Crystal; Symmetry; System; Method; Remark; Result
C; Fd-3m, cubic; S interstitial defect (S_i), in the energetically most favorable arrangement on its migration route; DFT (PBEsol); the same calculation in r2SCAN missed its lab check; "lowest eigenvalue of the elastic dipole tensor in charge state 0 (positive for lattice expansion) 23.9 eV; middle principal value of the elastic dipole tensor Pij at q = 0 (positive = expands the crystal) 33.1 eV; highest principal component of the elastic dipole tensor, P_max (charge state 0, positive for expansion of the host) 85.3 eV"
interstitial H near the interface of amorphous HfO2 on amorphous SiO2; -; 0.4 Å into the amorphous SiO2 from interface 2, bonded to 1 O at charge +1, bonded to 1 Si at charge -1; r2SCAN meta-GGA; "one site in one model; the H stays a proton, with its electrons on the stack's own atoms; not converged with the cell's size; its depth differs with its charge; the same calculation in HSE06 missed its lab check"; effective correlation energy U_eff at charge state 0 -2.86 eV
gas-phase dissociative electron attachment e⁻ + Ga(acac)3 → Ga(acac)2⁻ (rearranged) + acac; -; acac: acetylacetonato; PBE0-D3(BJ)//ωB97X-D3(BJ); not checked against measurements; thermochemical threshold at 0 K 2.32 eV
zinc blende AlN with In on 41.7% of the cation sites; -; stress-free, one quasi-random Al28In20N48 cell; DFT (PBEsol); not checked against measurements; unit-cell dimension a 4.622 angstrom
ZnO; -; substitutional Li impurity at the Zn site (Li_Zn), ground-state structure at each charge state q; HSE06 hybrid DFT; "unreliable, as a carrier is only weakly bound; not checked against measurements"; "strain derivative of the formation energy in charge state 0 under tensile biaxial strain in the (001) plane 47 meV/%; strain derivative of the defect formation energy for uniaxial stress along [100] (tensile strain positive), charge state 0, minimum over defect orientations -4 meV/%; strain derivative of the defect formation energy for uniaxial stress along [100] (tensile strain positive), charge state 0, maximum over defect orientations 22 meV/%"
gas-phase dissociative ionization e⁻ + Si(OH)(OMe)3 → Si(OMe)3 + OH⁺ + 2 e⁻; -; -; r²SCAN-D4//ωB97X-D3(BJ); not checked against measurements; thermochemical threshold at 0 K 18.62 eV
transition state of the gas-phase protolysis InCp + HCOOH → In(HCOO) + CpH; -; reaction path with 2S+1 = 1; ωB97X-D3(BJ); -; "forming H–C bond length 1.40 angstrom; Mayer bond order of the developing hydrogen–carbon bond 0.45"
Ru(0001) (clean surface); -; "reaction [C4H7O2]* + HfCl4 → Cl* + [C4H7O2]HfCl3* at a full inhibitor layer of butanoic acid (bound by nPrCOOH → C4H7O2* + ½ H2; 6.3 per nm²), less one molecule per cell,, cell footprint 1.57 nm²"; optB88-vdW//r²SCAN+rVV10; not checked against measurements; reaction energy to the adsorbed products, relative to the separated reactants 0.21 eV
Sb atom adsorbed on free-standing defective graphene with a tetravacancy, one C and its first-neighbour shell being absent; -; at the relaxed adatom position; r²SCAN+rVV10; -; "net atomic charge of Sb from Bader analysis 0.99 e; Sb magnetic moment (Hirshfeld) 0.00 μ_B; total magnetic moment 0 μ_B; shortest antimony–carbon distance 2.06 angstrom"
WC; P-6m2, hexagonal; substitutional Cu impurity at the C site (Cu_C); r2SCAN meta-GGA; -; "q_Bader(Cu) -0.48 e; Cu site moment, m(Cu) 0.0 μ_B; relaxation volume 9.2 Å³; closest Cu-W contact 2.32 angstrom; closest Cu-C contact 2.85 angstrom"
melt-quenched amorphous InGaZnO4 (quench rate 270 K/ps); -; "O atom (bonded to 1 In and 3 Zn; 2.89 Å from the defect) at an O vacancy (charge 0; the missing O was bonded to 1 In and 2 Zn; nearest metals Zn at 1.4 Å, In at 1.7 Å, Zn at 1.8 Å, In at 3.2 Å and Zn at 3.5 Å)"; r2SCAN meta-GGA; "not checked against measurements; a learned potential made the glass; the structure isn't a minimum in HSE06; with the core hole its sign may differ"; "initial-state contribution to the O 1s binding energy shift from the average over O atoms in the defect-free film -0.14 eV; ΔEB(O 1s, initial state) with respect to the same site in the defect-free cell 0.12 eV"
non-crystalline In–Ga–Zn oxide with [In]:[Ga]:[Zn] = 3:1:1; -; "O atom (bonded to 2 In and 1 Ga; 3.62 Å from the defect) at an O vacancy holding one H (charge -1; as H on metal; the missing O was bonded to 2 In and 1 Zn; nearest metals In at 1.6 Å, In at 2.1 Å, In at 2.2 Å, Zn at 2.6 Å and Zn at 3.1 Å)"; r2SCAN meta-GGA; "such values missed their lab check; a learned potential made the glass; it may ionize in a larger cell; metals trap two of the electrons, and in HSE06 such forms are almost never as stable as charge +1"; "¹⁷O quadrupolar coupling constant C_Q 4.19 MHz; EFG asymmetry parameter η 0.55"
(0001)-oriented wurtzite-type AlN between W-terminated WN(0001) electrodes at zero bias; -; tFE = 8 cation layers, WN (NiAs type) strained to match the FE, single domain, abrupt metal/FE interfaces; LDA on r²SCAN+rVV10 geometries; "the same calculation in r2SCAN+rVV10 missed its lab check; includes any change in the interface's bonding"; ferroelectric modulation of the electron barrier height (polarisation away from minus towards the electrode) -0.71 eV
gaseous GeHF; -; name: fluorogermylene; ωB97X-D3(BJ); -; "harmonic vibrational wavenumber (mode 1 of 3, in increasing order) 670 1/cm; harmonic vibrational wavenumber (mode 2 of 3, in increasing order) 780 1/cm; harmonic vibrational wavenumber (mode 3 of 3, in increasing order) 1921 1/cm"
Br-terminated Si(100)-(2×1) (one Br per dimer atom); -; one impact of a neutral 15 eV Ar atom, incident along the normal, aimed at a point 0.1 Å from the highest atom, which is Br, on a line that passes 0.10 Å from Br 2.1 Å above the top and 0.70 Å from Si at the top, slab at 0 K; r²SCAN molecular dynamics; "not checked against measurements; one trajectory, not a mean"; number of broken bonds remaining in the slab 0.00
gas-phase ion-pair formation e⁻ + InMe2Ph → InMePh⁺ + CH3⁻ + e⁻; -; -; ωB97M-V//ωB97X-D3(BJ); not checked against measurements; thermochemical threshold at 0 K 8.51 eV
methylated amorphous SiO2 (a model of SiOCH), with 2.8 Si-CH3 and 1.4 OH per nm²; -; reaction O-H* + SiMe2(C2H4CF3)(NMe2) → O-SiMe2(C2H4CF3)* + HNMe2 (SiMe2(C2H4CF3)(NMe2) = (dimethylamino)dimethyl(3,3,3-trifluoropropyl)silane), 1.45 nm² cell, gas at 10 Pa; transition-state theory on optB88-vdW//r²SCAN+rVV10; "r2SCAN+rVV10 missed its lab check on sticking probabilities; one patch of a glass that a learned potential made; the slab may have a lower form"; "log10 of the net rate per site in s⁻¹ at 150 °C, ignoring competing reactions 3.5; log10 of the net rate per site in s⁻¹ at 250 °C, ignoring competing reactions 2.2; log10 of the net rate per site in s⁻¹ at 350 °C, ignoring competing reactions 1.3; log10 of the net rate per site in s⁻¹ at 450 °C, ignoring competing reactions 0.6"
AlO(a) → Al(a) + O(a) dissociation step on the W(110) facet; -; -; rev-vdW-DF2; this method puts whole depositions too far uphill; ΔrE for separately adsorbed species -0.41 eV
rutile MgF2; P42/mnm, tetragonal; Li interstitial defect (Li_i), atoms exchanged with reservoirs of the pure elements; rev-vdW-DF2 with HSE06 band edges; "a lower state may be missing; not checked against measurements"; "formation energy ΔEf with the Fermi level at the center of the bandgap -1.92 eV; preferred defect charge q with the electron chemical potential at mid-gap 1 e"
polar orthorhombic (Pca21) HfO2 with Al on 6.25% of the cation sites and V on 6.25% of the cation sites; -; stress-free, one quasi-random Hf28Al2V2O64 cell; DFT (PBEsol); "not checked against measurements; uncertain, as one strain is very soft"; "B_VRH 170 GPa; Hill average of the shear modulus, μH 77 GPa"
Ag atom dissolved interstitially in amorphous SiO2; -; charge state -1, ground-state site in each structural model, averaged over models; r2SCAN meta-GGA; "this method missed its lab check; a learned potential made the glass"; nearest-neighbor distance of Ag 2.41 angstrom
SiC; F-43m; perfect screw dislocation, Burgers vector 1/2⟨110⟩, line along ⟨110⟩, lowest core structure found, dipole array with cores 15 Å apart; r2SCAN meta-GGA; not checked against measurements; "minimum bond angle at the core 88 °; largest bond angle in the core 128 °; lowest Voronoi volume change per atom with respect to the bulk, dislocation core -5.7 %; max[(V_Voronoi − V_bulk)/V_bulk] over core atoms 14.1 %"
HfAl; Cmcm; off-center Cl on the Al site; r2SCAN meta-GGA; -; "defect relaxation volume (192-site supercell) 3.1 Å³; nearest defect atom–Hf distance 2.41 angstrom; Cl defect-atom offset from the site center, Δr 0.79 angstrom"
S-substitutional Fe in freestanding ML 2H-MoS2; -; -; HSE06 hybrid DFT; "a hybrid suits the metal reservoir poorly; a lower bound, as the guest's own compounds aren't counted; not checked against measurements"; "neutral defect formation energy (Mo-rich, Fe from bcc Fe) 1.91 eV; neutral defect formation energy (S-rich, Fe from bcc Fe) 3.37 eV"
Ge(110) with a single hydrogen atom chemisorbed on each first-layer germanium atom; -; etch step (*Ge)(*GeH)2GeH + H2O(g) → (*Ge)(*GeH)2Ge(OH) + H2(g) (H2O replacing H), computational cell spanning 1.36 nm² in the surface plane; transition-state theory on r²SCAN+rVV10; this method missed its lab check on barriers; "log10(r/s⁻¹) for barrier crossing per vacant site from the gas at 1 Torr and 25 °C -23.3; log10(r/s⁻¹) for barrier crossing per vacant site from the gas at 1 Torr and 250 °C -12.2; log10(r/s⁻¹) for barrier crossing per vacant site from the gas at 1 Torr and 600 °C -6.2; log10 of the rate constant in s⁻¹ for reaction from the adsorbed state at 25 °C -17.2"
Si-C bond oxidation by H2O2(aq) (low-k organosilicate, cluster model Si(OH)3-CH3); -; 3 extra explicit H2O, [etchant] = 1 M, multistep oxidation pathway; ωB97M-V/SMD//B3LYP-D4; "this method missed its lab check; probably too high, as this functional overestimates saddles with a long O-O bond"; electronic energy of the second transition state relative to the separated reactants (C-O forms, Si-C breaks and O-O breaks) 113.7 kJ/mol
Al2O3 on In0.5Ga0.5As(001) with cation termination; -; "O atom (bonded to 1 Al at 1.77 Å and 1 Ga at 1.80 Å with an angle of 116°; 1.8 Å from the defect's centre; 0.1 Å into the amorphous Al2O3 from the interface) at a Ga dangling bond (backed by two As and one O) (charge +1; 0.9 Å into the In0.5Ga0.5As from the interface) in a stack"; PBEsol ΔSCF on HSE06 geometries; "atoms' shifts narrowly missed their lab check; one small model of the interface; the alloy is an ordered stand-in"; "ΔBE(O 1s) vs. the interior mean of defect-free amorphous Al2O3 -0.90 eV; initial-state contribution to the O 1s core-level shift relative to the mean line position inside defect-free amorphous Al2O3 0.51 eV; O 1s final-state shift, referenced to the mean peak position in the interior of the pristine amorphous Al2O3 -1.41 eV"
AlH2(acac) adsorbed on Al/Sc-terminated Al3Sc(111); -; acac: acetylacetonate; r²SCAN+rVV10//rev-vdW-DF2; the same calculation in rev-vdW-DF2 missed its lab check on binding energies; "free energy of adsorption with harmonic vibrational contributions at 200 °C and 10 Pa -0.40 eV; free energy of adsorption with harmonic vibrational contributions at 300 °C and 10 Pa -0.08 eV; free energy of adsorption with harmonic vibrational contributions at 400 °C and 10 Pa 0.23 eV"
non-crystalline In–Ga–Zn oxide with [In]:[Ga]:[Zn] = 1:3:2; -; "O atom (bonded to 1 In and 2 Ga; 3.07 Å from the defect) at interstitial H (charge +1; as a hydroxyl; nearest metals Ga at 2.4 Å, In at 2.7 Å, In at 2.7 Å, Ga at 3.0 Å and Zn at 3.3 Å)"; r2SCAN meta-GGA; "such values missed their lab check; a learned potential made the glass"; "¹⁷O quadrupolar coupling constant C_Q 5.64 MHz; EFG asymmetry parameter η 0.36"
non-crystalline In–Ga–Zn oxide with [In]:[Ga]:[Zn] = 4:1:1; -; "O atom (neighbours Ga at 1.87 Å (which has 5 O), In at 2.08 Å (6 O), In at 2.14 Å (5 O); 2.56 Å from the defect) at an O vacancy (charge 0; the missing O was bonded to 3 In and 1 Zn; nearest metals In at 1.7 Å, In at 2.1 Å, Zn at 2.3 Å, In at 2.4 Å and Zn at 3.3 Å), spectral broadening 1 eV, measured ZnO peak used as the energy calibration standard"; r²SCAN with a full core hole; "such values missed their lab check; a learned potential made the glass; it may ionize in a larger cell"; "oxygen K-edge XAS onset (0.25 Mb cross-section threshold) 532.17 eV; centroid energy of the O K-edge absorption spectrum between 528 and 548 eV 538.56 eV; X-ray absorption peak energy Ep (O K edge, 1st of 3 peaks) 534.0 eV; O K-edge photoabsorption peak location (no. 2 of 3) 535.9 eV; oxygen K-edge NEXAFS peak position (3rd peak out of 3) 546.3 eV"
Mo(110) (clean surface); -; "reaction MoOCl4 → MoOCl3* + Cl* at a full inhibitor layer of 3-hexyne (bound by hexyne → C6H9* + ½ H2; 3.3 per nm²), less one molecule per cell,, 1.54 nm² supercell, gas pressure 10 Pa"; transition-state theory on r²SCAN+rVV10; "not checked against measurements; an upper limit; other bonds change too; with estimated vibrations"; "log10 of the net rate per site in s⁻¹ at 250 °C, ignoring competing reactions 4.2; log10 of the net rate per site in s⁻¹ at 400 °C, ignoring competing reactions 4.1; log10 of the net rate per site in s⁻¹ at 550 °C, ignoring competing reactions 4.1"
a shorted capacitor of polar (Pca21) Hf0.5Zr0.5O2 (001) between W(110) electrodes; -; 8 cation planes thick, ordered alloy, bcc W strained to fit the film, abrupt single-domain model, polarization counted from cubic fluorite, with 1 O removed for each outermost cation at its top interface, polarized toward the top interface; LDA on r²SCAN+rVV10 geometries; not checked against measurements; out-of-plane electric field Ez inside the film (negative if antiparallel to P) -4.3 MV/cm